Relaxed structures from a DFT study of interstitial H near the interface of amorphous HfO2 on amorphous Al2O3

They can include metastable forms and reference structures, such as a clean host or a free molecule. Learned potentials proposed many of the starting structures, and made any amorphous part.

A periodic cell (Al52HHf40O158, charge -1), relaxed in r2SCAN:
251
Lattice="11 0 0 0 11 0 0 0 23.3476" pbc="T T T"
O 0.779 4.512 0.128
Hf 0.083 6.557 0.222
Hf 1.22 9.513 0.349
O 2.428 0.187 0.484
Hf 4.707 2.301 0.456
O 9.689 3.083 0.508
O 3.796 5.434 0.487
O 7.184 7.261 0.606
Hf 8.183 1.847 0.804
Hf 4.577 9.967 0.905
O 10.123 8.239 1.135
Hf 8.135 8.939 1.085
O 1.775 7.598 1.152
O 4.486 7.801 1.27
O 8.626 10.985 1.431
O 7.512 4.979 1.605
O 1.012 1.94 1.67
Hf 5.392 5.81 1.824
O 6.36 9.806 1.765
O 4.428 1.145 2.002
O 5.083 3.753 1.968
O 10.248 5.678 2.016
Hf 0.105 3.784 2.151
O 0.902 9.851 2.345
O 3.436 9.914 2.504
O 7.078 1.756 2.603
Hf 2.359 0.697 2.736
O 1.697 4.409 2.995
Hf 2.982 7.971 3.017
Hf 10.759 8.232 3.143
O 8.504 9.025 3.144
O 3.96 6.241 3.253
Hf 7.403 10.877 3.349
Hf 8.446 5.255 3.376
O 9.579 3.495 3.545
O 6.607 6.482 3.505
Hf 5.301 2.631 3.684
O 1.309 7.109 3.715
O 3.487 1.806 4.123
O 9.488 6.939 4.192
O 7.099 3.943 4.309
O 8.984 0.519 4.447
O 1.259 0.821 4.416
Hf 2.609 5.16 4.598
O 4.513 4.225 4.651
Hf 7.543 7.955 4.728
O 6.392 9.742 4.692
O 3.313 8.692 4.801
O 10.873 9.096 4.943
Hf 8.41 2.468 5.04
O 6.467 1.537 5.135
Hf 10.782 0.05 5.469
O 1.868 3.51 5.546
Hf 5.739 5.625 5.567
O 7.81 5.997 5.687
O 5.974 7.667 6.006
O 4.182 0.216 6.093
Hf 2.629 1.619 6.075
O 10.241 1.994 6.146
O 1.378 6.021 6.099
O 3.869 6.291 6.097
Hf 4.656 9.23 6.059
O 10.127 5.106 6.225
Hf 10.55 7.183 6.155
O 8.687 8.653 6.168
O 1.418 0.008 6.823
O 4.295 2.729 6.906
O 8.104 3.169 6.882
Hf 0.769 4.203 7.142
Hf 5.652 1.219 7.17
O 0.963 8.164 7.346
O 6.18 5.005 7.441
O 9.931 10.575 7.424
O 7.751 0.796 7.491
H 3.005 4.696 7.526
Hf 8.421 5.086 7.469
Hf 2.642 6.814 7.65
Hf 7.933 9.807 7.567
O 5.887 10.121 7.704
O 1.591 2.417 7.842
O 9.496 6.986 7.86
O 3.676 8.672 7.854
Hf 9.461 1.774 8.063
O 10.078 3.768 8.411
Hf 0.681 9.889 8.357
Hf 4.684 4.062 8.504
O 1.183 5.599 8.602
O 3.836 0.796 8.68
O 5.908 2.405 8.861
O 4.014 5.966 9.251
O 10.995 0.813 9.373
O 8.377 9.253 9.377
Hf 4.269 9.94 9.422
O 8.377 5.456 9.516
Hf 2.185 1.649 9.626
O 3.093 3.551 9.751
O 2.117 10.336 9.771
Hf 9.438 7.333 9.872
O 10.992 8.679 9.936
O 8.826 2.163 9.973
O 5.752 8.448 10.019
O 2.27 7.372 10.152
Hf 2.069 5.27 10.364
O 5.851 10.973 10.4
Hf 9.54 4.028 10.505
O 0.705 3.775 10.579
Hf 5.558 1.949 10.813
O 5.554 4.018 10.778
Hf 4.443 7.174 10.884
O 10.512 6.047 11.038
Hf 7.21 9.605 11.048
O 3.691 1.503 11.246
Hf 10.164 0.817 11.274
O 3.671 9.044 11.302
Hf 1.537 8.918 11.399
O 8.337 7.853 11.477
O 1.25 1.437 11.601
O 8.235 0.253 11.769
O 8.204 4.441 12.037
Al 6.462 4.77 12.037
O 6.082 6.509 12.036
O 10.105 2.659 12.127
O 3.197 5.905 12.058
O 10.938 10.111 12.122
Al 0.812 3.153 12.238
Al 2.718 1.214 12.723
O 6.448 2.072 12.655
Al 10.715 6.278 12.79
O 1.091 7.447 12.878
Al 7.44 7.328 12.958
O 6.811 9.094 12.994
O 0.592 4.759 13.111
O 2.099 10.449 13.213
Al 8.101 1.332 13.304
O 2.205 2.907 13.359
O 9.029 6.34 13.571
Al 2.711 6.603 13.643
O 4.216 0.651 13.653
O 9.777 0.708 13.722
O 6.539 4.584 13.839
Al 8.327 4.536 13.949
Al 0.302 10.666 13.871
O 3.516 8.192 14.007
Al 5.606 1.558 14.154
Al 3.557 10.017 14.25
O 8.6 2.807 14.297
O 6.992 0.483 14.513
O 4.337 5.863 14.518
Al 1.498 4.076 14.671
O 6.721 7.291 14.737
Al 6.815 9.719 14.653
O 0.846 1.194 14.879
Al 10.189 2.105 14.912
Al 4.875 7.528 15.021
Al 5.361 4.605 15.125
O 1.914 5.823 15.078
O 10.809 9.625 15.216
O 5.162 9.503 15.295
O 5.208 2.794 15.382
O 10.817 3.787 15.354
O 8.21 9.169 15.599
O 8.401 5.188 15.785
O 3.047 10.797 15.773
Al 8.192 7.282 15.856
Al 2.177 1.336 16.027
O 2.393 3.192 15.981
O 9.966 7.06 16.196
O 9.652 1.204 16.337
Al 9.314 10.404 16.333
Al 10.229 5.167 16.424
Al 0.037 8.436 16.499
O 4.292 7.358 16.69
Al 2.256 6.245 16.806
O 5.839 4.884 16.873
Al 4.339 10.293 16.982
Al 5.497 2.389 17.148
O 1.609 7.91 17.142
O 5.283 0.719 17.34
Al 7.624 4.651 17.32
O 0.709 5.492 17.349
O 7.237 2.84 17.361
O 7.357 7.171 17.468
Al 8.507 1.647 17.561
O 10.325 9.678 17.629
O 7.999 10.972 17.587
O 2.482 1.545 17.736
Al 2.53 3.382 17.771
Al 5.614 7.623 17.803
O 9.573 4.364 17.925
O 3.184 5.173 17.895
O 5.521 9.337 18.027
O 2.957 10.064 18.189
O 4.405 3.166 18.407
Al 4.899 4.982 18.445
Al 2.118 8.65 18.669
Al 6.866 10.256 18.686
O 1.161 3.533 18.941
Al 0.151 5.04 19.024
O 9.136 2.05 19.127
O 7.614 5.13 19.058
Al 2.697 0.502 19.234
O 5.324 6.583 19.164
Al 8.015 6.98 19.247
Al 10.693 10.369 19.224
O 0.864 0.622 19.542
O 9.739 6.87 19.477
O 7.66 8.873 19.495
Al 8.816 3.841 19.576
O 0.683 8.982 19.658
O 1.127 6.249 19.946
O 3.069 7.92 19.926
O 6.715 0.434 20.08
Al 1.008 2.293 20.189
O 2.761 1.986 20.276
O 5.364 4.443 20.267
Al 3.988 3.209 20.373
Al 0.011 7.549 20.438
O 9.459 10.786 20.385
Al 8.274 1.284 20.525
O 10.264 4.233 20.536
O 3.806 10.646 20.517
O 7.837 3.048 20.849
Al 2.705 6.308 20.756
Al 5.75 6.095 20.971
O 7.283 6.99 20.977
O 2.988 4.53 21.094
Al 3.998 8.891 21.121
Al 5.298 0.332 21.242
Al 7.268 8.726 21.21
O 5.086 2.25 21.395
Al 6.393 3.5 21.645
O 5.679 9.38 21.552
O 4.346 6.968 21.689
O 0.489 2.415 21.897
O 0.077 8.071 22.14
Al 9.553 10.642 22.136
O 8.489 1.029 22.297
Al 10.392 3.876 22.347
O 6.426 5.114 22.408
O 1.968 6.351 22.407
O 8.415 9.312 22.422
O 9.468 5.535 22.716
O 3.141 8.962 22.756
Al 2.529 4.565 22.879
O 0.09 10.949 22.88
O 5.207 0.423 23.016
O 2.847 2.808 23.213
Al 1.366 1.567 23.273
O 6.633 2.742 23.296
Al 7.815 5.723 23.344
Al 3.344 7.149 23.337

A periodic cell (Al52HHf40O158, charge -1), relaxed in r2SCAN:
251
Lattice="11 0 0 0 11 0 0 0 23.3476" pbc="T T T"
O 0.839 4.566 0.119
Al 3.33 7.213 0.113
Hf 0.1 6.616 0.16
Hf 4.803 2.291 0.43
Hf 1.206 9.511 0.44
O 9.87 3.05 0.476
O 7.49 7.256 0.541
O 2.445 0.172 0.684
O 3.712 5.5 0.658
Hf 8.274 1.926 0.789
O 10.185 8.414 1.077
Hf 8.119 9.011 1.057
Hf 4.54 10.021 1.084
O 1.742 7.59 1.188
O 7.858 4.678 1.375
O 4.39 7.924 1.443
O 8.694 0.055 1.458
O 1.097 2.015 1.726
O 6.386 9.884 1.812
O 5.178 3.743 1.899
O 10.336 5.876 2.015
O 4.506 1.225 2.055
Hf 0.192 3.852 2.064
Hf 4.941 5.741 2.31
O 7.093 1.773 2.492
O 1.004 9.642 2.507
O 3.539 10.127 2.825
Hf 2.536 0.947 2.856
O 1.759 4.439 3.005
Hf 8.442 5.227 3.114
Hf 10.546 8.133 3.1
O 8.473 8.991 3.146
O 6.676 6.456 3.233
Hf 2.657 8.338 3.238
O 9.736 3.535 3.442
Hf 7.485 10.961 3.381
O 3.595 6.608 3.496
Hf 5.498 2.729 3.679
O 1.103 7.108 3.871
O 3.632 2.031 4.24
O 7.289 3.922 4.155
O 4.627 4.632 4.167
O 9.293 6.872 4.222
O 9.199 0.639 4.332
O 1.402 0.889 4.51
Hf 2.353 5.378 4.625
Hf 7.336 7.87 4.663
O 6.4 9.759 4.74
O 6.794 1.416 4.917
O 10.697 9.104 4.922
Hf 8.64 2.573 4.954
O 3.01 8.852 5.099
Hf 10.856 0.034 5.442
H 5.657 3.248 5.644
O 1.866 3.583 5.599
O 5.505 7.573 5.605
Hf 5.493 5.543 5.816
O 7.474 6.072 5.881
Hf 4.641 9.405 6.038
O 9.825 4.932 6.084
O 1.073 6.026 6.139
Hf 10.327 7.179 6.079
O 4.437 0.486 6.166
Hf 2.678 1.718 6.21
O 10.287 2.092 6.23
O 8.486 8.524 6.176
O 3.592 5.911 6.444
O 7.88 3.045 6.839
O 1.438 0.021 6.87
Hf 5.876 1.796 6.889
Hf 0.501 4.08 7.013
O 4.134 2.961 7.199
O 0.721 8.215 7.32
O 9.844 10.618 7.315
Hf 8.26 5.035 7.5
Hf 7.801 9.76 7.544
O 7.593 0.737 7.601
O 6.11 4.984 7.68
Hf 2.338 6.994 7.715
O 5.823 9.744 7.744
O 3.531 8.697 7.834
O 1.516 2.435 7.868
O 9.46 6.817 7.852
Hf 9.32 1.706 8.085
O 9.896 3.736 8.397
O 1.404 5.265 8.421
Hf 0.56 9.958 8.363
O 3.702 0.747 8.723
Hf 4.716 4.061 8.841
O 5.932 2.393 8.928
O 8.315 9.179 9.332
O 10.861 0.78 9.36
O 3.973 5.956 9.36
Hf 4.228 9.893 9.368
Hf 2.17 1.65 9.629
O 8.283 5.43 9.564
Hf 9.36 7.298 9.848
O 2.002 10.299 9.79
O 3.006 3.554 9.853
O 1.936 7.309 9.866
O 10.838 8.729 9.92
O 8.738 2.13 9.997
O 5.768 8.393 10.091
Hf 1.942 5.284 10.354
O 5.819 10.892 10.391
O 0.597 3.759 10.55
Hf 9.474 3.983 10.508
Hf 5.622 1.822 10.852
O 5.523 3.964 10.86
Hf 4.532 7.083 10.929
O 10.516 6.044 10.983
Hf 7.206 9.554 11.048
O 3.553 8.866 11.165
Hf 10.135 0.779 11.3
O 3.728 1.492 11.254
Hf 1.435 8.862 11.297
O 8.337 7.822 11.494
O 1.241 1.427 11.577
O 8.2 0.233 11.783
O 3.111 5.984 12.01
O 10.079 2.622 12.13
O 8.207 4.399 12.077
Al 6.472 4.689 12.111
O 6.117 6.436 12.073
O 10.938 10.087 12.129
Al 0.787 3.133 12.21
Al 2.724 1.206 12.711
O 6.465 2.079 12.694
Al 10.694 6.261 12.758
O 1.051 7.443 12.85
Al 7.456 7.298 12.986
O 6.8 9.059 12.997
O 0.594 4.753 13.063
O 2.113 10.46 13.206
Al 8.111 1.318 13.334
O 2.19 2.9 13.33
O 9.037 6.314 13.563
Al 2.671 6.637 13.625
O 4.231 0.645 13.652
O 9.792 0.686 13.715
O 6.561 4.56 13.896
Al 0.332 10.647 13.875
Al 8.35 4.515 13.995
O 3.52 8.194 13.991
Al 5.612 1.547 14.189
O 8.615 2.784 14.325
Al 3.555 10.017 14.251
O 6.999 0.464 14.524
O 4.34 5.857 14.489
Al 1.51 4.069 14.647
O 6.736 7.273 14.748
Al 6.823 9.7 14.656
O 0.861 1.184 14.876
Al 10.215 2.09 14.914
Al 4.879 7.521 15.013
O 1.911 5.825 15.056
Al 5.353 4.606 15.15
O 10.836 9.607 15.215
O 10.829 3.791 15.324
O 5.168 9.487 15.286
O 5.205 2.794 15.395
O 8.229 9.156 15.587
O 8.427 5.187 15.79
O 3.057 10.782 15.775
Al 8.211 7.279 15.873
Al 2.194 1.325 16.025
O 2.402 3.183 15.96
O 9.987 7.058 16.196
O 9.672 1.185 16.328
Al 9.33 10.389 16.332
Al 10.254 5.163 16.423
Al 0.066 8.43 16.509
O 4.316 7.351 16.684
Al 2.274 6.238 16.792
O 5.864 4.891 16.878
Al 4.366 10.282 16.98
O 1.646 7.907 17.142
Al 5.518 2.381 17.154
O 5.305 0.712 17.305
Al 7.646 4.641 17.323
O 0.73 5.495 17.343
O 7.258 2.832 17.356
O 7.38 7.165 17.476
Al 8.525 1.631 17.551
O 10.345 9.674 17.625
O 8.012 10.958 17.572
O 2.51 1.534 17.727
Al 2.571 3.37 17.755
Al 5.637 7.615 17.806
O 9.604 4.337 17.903
O 3.214 5.162 17.854
O 5.563 9.331 18.018
O 3.003 10.058 18.195
O 4.424 3.159 18.389
Al 4.915 4.978 18.446
Al 2.175 8.639 18.676
Al 6.911 10.234 18.698
O 1.217 3.54 18.928
Al 0.198 5.041 19.023
O 9.187 2.017 19.102
O 7.659 5.124 19.053
Al 2.731 0.498 19.242
O 5.329 6.582 19.168
Al 8.061 6.967 19.249
Al 10.736 10.372 19.214
O 0.902 0.626 19.54
Al 8.863 3.814 19.545
O 9.793 6.828 19.454
O 7.736 8.865 19.485
O 0.72 8.974 19.624
O 1.181 6.239 19.96
O 3.105 7.931 19.965
O 6.756 0.415 20.09
Al 1.045 2.304 20.184
O 5.372 4.439 20.234
O 2.795 1.994 20.26
Al 4.008 3.213 20.388
Al 0.052 7.547 20.409
O 9.517 10.78 20.387
Al 8.322 1.27 20.516
O 10.326 4.172 20.501
O 3.809 10.645 20.543
O 7.854 3.024 20.778
Al 2.751 6.333 20.807
Al 5.769 6.102 20.978
O 7.312 6.998 20.959
O 3.042 4.547 21.152
Al 7.315 8.736 21.199
Al 4.014 8.896 21.186
Al 5.321 0.299 21.259
O 5.111 2.23 21.383
O 5.716 9.378 21.503
Al 6.428 3.483 21.587
O 4.381 6.979 21.756
O 0.603 2.43 21.909
O 0.079 8.113 22.096
Al 9.63 10.673 22.14
O 8.608 1.087 22.285
Al 10.484 3.878 22.317
O 6.475 5.086 22.333
O 2.007 6.404 22.43
O 8.423 9.401 22.406
O 9.556 5.511 22.642
O 3.133 9 22.819
Al 2.582 4.593 22.922
O 0.166 10.993 22.916
O 5.152 0.367 23.041
O 6.697 2.683 23.205
Al 1.416 1.561 23.326
O 2.92 2.821 23.26
Al 7.864 5.674 23.265

A periodic cell (Al52HHf40O158, charge -1), relaxed in r2SCAN:
251
Lattice="11 0 0 0 11 0 0 0 23.3476" pbc="T T T"
Al 3.292 7.134 0.032
O 0.746 4.499 0.158
Hf 0.032 6.536 0.266
Hf 1.177 9.487 0.299
O 2.38 0.165 0.435
Hf 4.674 2.245 0.395
O 9.645 3.064 0.496
O 3.726 5.421 0.522
O 7.104 7.26 0.532
Hf 8.143 1.819 0.776
Hf 4.512 9.961 0.949
O 9.992 8.177 1.144
Hf 8.028 8.921 1.085
O 1.714 7.601 1.18
O 4.413 7.765 1.345
O 8.577 10.959 1.426
O 7.449 4.945 1.544
O 0.961 1.941 1.61
O 6.285 9.797 1.81
O 4.353 1.047 1.915
O 5.015 3.697 1.925
Hf 5.325 5.784 1.866
O 10.182 5.608 2.005
Hf 0.029 3.745 2.175
O 0.759 9.937 2.259
O 6.974 1.699 2.514
O 3.305 9.863 2.531
Hf 2.278 0.67 2.629
Hf 2.879 7.941 3.118
Hf 10.589 8.405 3.13
O 1.548 4.29 3.234
O 8.418 9.035 3.166
Hf 8.378 5.269 3.316
O 3.827 6.19 3.338
O 6.621 6.534 3.329
Hf 7.364 10.884 3.385
O 9.495 3.472 3.519
Hf 5.322 2.583 3.609
O 1.113 7.287 3.743
O 3.498 1.701 4.038
O 7.011 3.924 4.217
O 9.415 6.958 4.169
O 1.198 0.842 4.325
O 8.966 0.575 4.415
O 4.492 4.123 4.613
Hf 2.651 5.015 4.705
Hf 7.407 7.864 4.739
O 6.335 9.719 4.715
O 3.288 8.662 4.926
O 10.719 9.193 4.964
O 6.51 1.486 5.068
Hf 8.365 2.532 5.083
Hf 10.701 0.135 5.431
O 7.713 5.931 5.618
Hf 5.73 5.311 5.836
O 5.71 7.477 5.822
Hf 2.624 1.42 5.866
O 2 3.393 5.86
O 1.384 6.03 6.03
Hf 10.613 7.176 6.027
O 10.107 5.112 6.133
Hf 4.744 9.284 6.051
O 4.302 0.359 6.249
O 10.198 2.125 6.165
O 8.503 8.588 6.221
O 3.824 5.831 6.479
O 1.409 0.035 6.736
O 7.883 3.373 6.78
O 5.06 3.281 6.98
Hf 0.582 4.121 7.123
Hf 5.862 1.451 7.28
O 0.996 8.211 7.261
O 9.987 10.571 7.298
O 7.885 0.9 7.512
Hf 8.459 5.192 7.509
H 2.95 1.965 7.633
Hf 2.604 6.965 7.646
Hf 8.011 9.879 7.585
O 5.995 10.118 7.736
O 6.394 5.431 7.773
O 9.658 6.979 7.826
O 3.772 8.69 7.839
Hf 9.752 1.751 8.227
O 0.807 2.361 8.315
Hf 0.703 9.929 8.342
O 9.905 3.932 8.419
O 1.461 5.412 8.424
Hf 5.173 4.212 8.803
O 4.4 0.96 8.93
O 6.327 2.505 9.067
O 4.191 5.999 9.348
Hf 2.439 1.747 9.45
O 3.263 3.613 9.422
O 8.434 9.236 9.379
Hf 4.423 9.965 9.393
O 10.651 0.346 9.493
O 2.269 10.527 9.526
O 8.405 5.585 9.594
Hf 9.465 7.375 9.86
O 0.11 8.654 9.902
O 2.296 7.336 9.975
O 9.053 2.231 10.057
O 5.835 8.473 10.05
Hf 2.28 5.269 10.266
O 0.822 3.951 10.617
Hf 9.598 4.145 10.566
O 5.828 10.873 10.709
Hf 5.595 1.855 10.834
O 5.543 4.019 10.9
Hf 4.53 7.232 10.919
O 10.506 6.113 11.069
Hf 7.333 9.613 11.104
O 3.622 9.063 11.204
O 3.679 1.703 11.254
Hf 10.199 0.881 11.37
Hf 1.527 8.9 11.391
O 1.265 1.495 11.493
O 8.423 7.877 11.528
O 8.241 0.314 11.789
O 3.219 5.955 12.027
O 8.217 4.456 12.071
Al 6.483 4.774 12.121
O 6.137 6.524 12.069
O 10.967 10.093 12.137
O 10.192 2.784 12.208
Al 0.888 3.231 12.219
Al 2.706 1.246 12.674
O 6.454 2.094 12.692
Al 10.75 6.308 12.806
O 1.131 7.49 12.85
Al 7.504 7.334 12.989
O 6.879 9.091 13.03
O 0.663 4.83 13.155
O 2.113 10.475 13.19
Al 8.083 1.344 13.34
O 2.211 2.91 13.378
O 4.224 0.653 13.598
O 9.068 6.344 13.605
Al 2.739 6.599 13.637
O 9.796 0.725 13.699
O 6.57 4.59 13.898
Al 0.323 10.659 13.881
Al 8.362 4.535 13.987
O 3.557 8.201 13.956
Al 5.594 1.556 14.16
Al 3.574 10.037 14.222
O 8.599 2.803 14.327
O 6.985 0.485 14.54
O 4.353 5.86 14.487
Al 1.499 4.105 14.684
Al 6.825 9.721 14.679
O 6.736 7.288 14.755
O 0.848 1.188 14.886
Al 10.208 2.115 14.898
Al 4.89 7.53 15.007
Al 5.352 4.599 15.142
O 1.942 5.857 15.096
O 10.816 9.619 15.218
O 5.164 9.5 15.29
O 5.189 2.787 15.391
O 10.815 3.803 15.356
O 8.216 9.168 15.625
O 8.409 5.191 15.806
O 3.067 10.815 15.752
Al 8.195 7.281 15.88
Al 2.183 1.347 16.017
O 2.389 3.205 15.984
O 9.966 7.063 16.217
O 9.649 1.203 16.321
Al 9.318 10.406 16.346
Al 10.23 5.172 16.44
Al 0.039 8.436 16.508
O 4.283 7.343 16.671
Al 2.265 6.259 16.824
O 5.827 4.881 16.883
Al 4.331 10.289 16.978
Al 5.489 2.377 17.155
O 1.607 7.917 17.157
O 5.286 0.706 17.346
Al 7.611 4.651 17.327
O 7.231 2.838 17.362
O 0.71 5.501 17.359
O 7.344 7.155 17.477
Al 8.508 1.648 17.551
O 10.328 9.675 17.634
O 8.002 10.971 17.594
O 2.464 1.542 17.73
Al 2.515 3.383 17.773
Al 5.598 7.606 17.799
O 9.573 4.369 17.938
O 3.174 5.17 17.909
O 5.511 9.322 18.012
O 2.942 10.062 18.179
O 4.384 3.15 18.399
Al 4.884 4.967 18.454
Al 2.102 8.655 18.686
Al 6.855 10.243 18.675
O 1.142 3.536 18.937
Al 0.135 5.045 19.031
O 9.138 2.041 19.122
O 7.6 5.12 19.063
Al 2.669 0.497 19.229
O 5.302 6.575 19.164
Al 10.672 10.359 19.232
Al 8 6.969 19.254
O 0.836 0.618 19.53
O 9.722 6.878 19.498
O 7.646 8.858 19.489
Al 8.803 3.832 19.576
O 0.669 8.98 19.682
O 3.048 7.906 19.933
O 1.104 6.247 19.966
O 6.689 0.422 20.063
Al 0.969 2.29 20.172
O 5.327 4.426 20.25
O 2.723 1.979 20.27
Al 3.95 3.199 20.374
O 9.426 10.766 20.379
Al 8.251 1.268 20.506
O 10.239 4.237 20.54
Al 10.994 7.548 20.466
O 3.757 10.628 20.52
O 7.805 3.025 20.822
Al 2.679 6.3 20.78
Al 5.715 6.083 20.966
O 7.257 6.971 20.972
O 2.959 4.521 21.106
Al 3.97 8.868 21.132
Al 5.271 0.289 21.22
Al 7.244 8.704 21.2
O 5.046 2.224 21.387
O 5.652 9.355 21.496
Al 6.362 3.476 21.619
O 4.31 6.945 21.707
O 0.448 2.421 21.875
Al 9.51 10.621 22.131
O 0.063 8.089 22.173
O 8.453 1.011 22.278
Al 10.357 3.876 22.352
O 6.386 5.084 22.372
O 1.924 6.343 22.425
O 8.367 9.303 22.427
O 9.433 5.536 22.712
O 3.125 8.938 22.775
O 0.059 10.948 22.839
Al 2.487 4.549 22.886
O 5.182 0.358 22.992
Al 1.313 1.549 23.223
O 2.812 2.784 23.189
O 6.596 2.712 23.262
Al 7.755 5.719 23.307
